Calculated properties

compound & space group & case & theory & remark & ²⁷Al principal hyperfine constant A$_{ii}$ (smallest in magnitude) [MHz] & aluminum-27 A-tensor principal value ranked second by magnitude [MHz] & principal ²⁷Al hyperfine coupling of largest magnitude [MHz] \\
\hline
wurtzite AlN & - & (Be$_{Al}$ + Mg$_{Al}$) complex, charge 0, spin 1, about C1 symmetry, nucleus: Al with 4 N at 1.83 to 1.89 Å, 1.89 Å from the atom with the most spin & HSE06 hybrid DFT & the isotropic part lacks core polarization & -12.6 & -13.6 & -13.8 \\
alpha-Al2O3 & R-3c & C on O's site next to Y on Al's site, charge 0, spin 1, about C1 symmetry, nucleus: Al with 5 O at 1.86 to 1.99 Å and 1 C at 1.96 Å, 1.96 Å from the atom with the most spin & HSE06 hybrid DFT & the isotropic part lacks core polarization & 14.2 & 15.2 & 28.9 \\